First-principles data

Zr2MgK2Se6 (space group C2/m); r²SCAN+rVV10; vibrational free energy at 50 K: 25 meV per atom; vibrational free energy at 100 K: 21 meV per atom; vibrational free energy at 200 K: -2 meV per atom; vibrational free energy at 298 K: -36 meV per atom; vibrational free energy at 600 K: -183 meV per atom; vibrational free energy at 1000 K: -437 meV per atom
Ga2InBiS6 (space group C2/c); DFT (r2SCAN); vibrational free energy at 50 K: 35 meV per atom; vibrational free energy at 100 K: 31 meV per atom; vibrational free energy at 200 K: 11 meV per atom; vibrational free energy at 298 K: -18 meV per atom; vibrational free energy at 600 K: -150 meV per atom; vibrational free energy at 1000 K: -385 meV per atom
SnGaEu (space group P63/mmc); DFT (r2SCAN); vibrational free energy at 50 K: 19 meV per atom; vibrational free energy at 100 K: 13 meV per atom; vibrational free energy at 200 K: -15 meV per atom; vibrational free energy at 298 K: -55 meV per atom; vibrational free energy at 600 K: -221 meV per atom; vibrational free energy at 1000 K: -501 meV per atom
B2 TlNd; DFT (r2SCAN); vibrational free energy at 50 K: 11 meV per atom; vibrational free energy at 100 K: 0.0 meV per atom; vibrational free energy at 200 K: -38 meV per atom; vibrational free energy at 298 K: -88 meV per atom; vibrational free energy at 600 K: -287 meV per atom; vibrational free energy at 1000 K: -610 meV per atom
CoEuOS (space group P63mc); DFT (r2SCAN); vibrational free energy at 50 K: 42 meV per atom; vibrational free energy at 100 K: 39 meV per atom; vibrational free energy at 200 K: 23 meV per atom; vibrational free energy at 298 K: -2 meV per atom; vibrational free energy at 600 K: -120 meV per atom; vibrational free energy at 1000 K: -335 meV per atom
NdKTe4 (space group P4/nbm); r²SCAN+rVV10; vibrational free energy at 50 K: 17 meV per atom; vibrational free energy at 100 K: 9 meV per atom; vibrational free energy at 200 K: -22 meV per atom; vibrational free energy at 298 K: -64 meV per atom; vibrational free energy at 600 K: -239 meV per atom; vibrational free energy at 1000 K: -531 meV per atom
Ga3Co2Ca (space group Cmcm); DFT (r2SCAN); vibrational free energy at 50 K: 31 meV per atom; vibrational free energy at 100 K: 28 meV per atom; vibrational free energy at 200 K: 10 meV per atom; vibrational free energy at 298 K: -19 meV per atom; vibrational free energy at 600 K: -150 meV per atom; vibrational free energy at 1000 K: -384 meV per atom
Bi4Au3Y3 (space group I-43d); r²SCAN+rVV10; vibrational free energy at 50 K: 16 meV per atom; vibrational free energy at 100 K: 8 meV per atom; vibrational free energy at 200 K: -23 meV per atom; vibrational free energy at 298 K: -66 meV per atom; vibrational free energy at 600 K: -242 meV per atom; vibrational free energy at 1000 K: -535 meV per atom
SiPN3 (space group P21); DFT (r2SCAN); vibrational free energy at 50 K: 118 meV per atom; vibrational free energy at 100 K: 117 meV per atom; vibrational free energy at 200 K: 114 meV per atom; vibrational free energy at 298 K: 107 meV per atom; vibrational free energy at 600 K: 58 meV per atom; vibrational free energy at 1000 K: -55 meV per atom
CdBaS2 (space group Pnma); r²SCAN+rVV10; vibrational free energy at 50 K: 26 meV per atom; vibrational free energy at 100 K: 20 meV per atom; vibrational free energy at 200 K: -4 meV per atom; vibrational free energy at 298 K: -39 meV per atom; vibrational free energy at 600 K: -190 meV per atom; vibrational free energy at 1000 K: -450 meV per atom
β-Ga2Se3 (space group Cc); DFT (r2SCAN); vibrational free energy at 50 K: 29 meV per atom; vibrational free energy at 100 K: 24 meV per atom; vibrational free energy at 200 K: 2 meV per atom; vibrational free energy at 298 K: -30 meV per atom; vibrational free energy at 600 K: -173 meV per atom; vibrational free energy at 1000 K: -421 meV per atom
Ni3Fe (space group P63/mmc); DFT (r2SCAN); vibrational free energy at 50 K: 39 meV per atom; vibrational free energy at 100 K: 38 meV per atom; vibrational free energy at 200 K: 25 meV per atom; vibrational free energy at 298 K: 2 meV per atom; vibrational free energy at 600 K: -110 meV per atom; vibrational free energy at 1000 K: -317 meV per atom